First-principles data

diffusion of the pair of substitutional Ni and a vacancy on Cu sites along the (211) twin boundary in θ-CuAl2 by DFT (PBEsol) (remark: not checked against measurements) → E_seg relative to the same defect in bulk CuAl2 (negative = bound) -0.48 eV